DFT results

Task: estimate the r2SCAN result for Cu2BaO2 (#141).
Answer: mean surface energy of the equilibrium shape 0.71 J/m², share of the equilibrium shape on its main form of face 35 %, flatness of the equilibrium shape 1, elongation of the equilibrium shape 1.03, sphericity of the equilibrium shape 0.94 and formation energy of a 5 nm particle -1.401 eV per atom